First-principles data

crystal & system & functional & remark & Si 2p CLS vs. the same atom with the defect absent [eV] \\
\hline
SiO$_{2}$/Si(001) (model 3) & Si atom (bonded to 3 Si at 2.35 to 2.39 Å; 3.7 Å from the defect's centre; 8.9 Å into the Si from the interface) at a Si vacancy (charge -2; 8.8 Å into the Si from the interface) in a stack & HSE06 ΔSCF & atoms' shifts narrowly missed their lab check; one small model of the interface; the carrier is trapped on other atoms nearby; the frozen core made Si's shifts 12% too large in test molecules; not converged with the cell's size & -1.39 \\